Simulation summary

We ran HSE06-D3(BJ) on r2SCAN+rVV10 geometries on a bilayer of GaSe-type Ga2SSe (Se-Ga-Ga-S from the bottom) on GaSe sliding from AbbA BaaB to AbbA CbbC stacking (stacking notation starts at the bottom, capitals mark anions, common in-plane lattice imposed on the layers) (remark: not checked against measurements) and found that its change in the electrostatic potential step (vacuum above minus below) is 0.3 mV and its switchable 2D polarization (half the magnitude of the change in the vertical dipole per area) is 0.001 pC/m.